[DFT-LDA] ScLiI4 in C2/m, 2D slab, 2 ML: ionization potential (IP) = 6.31 eV
[HSE06 hybrid DFT] SnGeO3 in R-3, sheet, 2 layers: ionization potential (IP) = 5.55 eV
[GAM] LuTlS2 in R-3m, (11-20) surface, 5.8 Å film: ionization potential (IP) = 4.29 eV
[r²SCAN+rVV10] CsO3Cl(11-20) slab in R3m, t_film = 12.7 Å: ionization potential (IP) = 6.64 eV
[rev-vdW-DF2] TlLi2AsS4(100) slab in I-42m, t_film = 6.6 Å: ionization potential (IP) = 6.02 eV
[HISS+SOC] CuSe2Cl in P21/c, sheet, 2 layers: ionization potential (IP) = 6.81 eV
[DFT-LDA] AgYCaS3(001) slab in P21/m, t_film = 8.8 Å: ionization potential (IP) = 5.37 eV
[BEEF-vdW] BiIrSe(001) slab in P21/c, t_film = 9.5 Å: ionization potential (IP) = 4.76 eV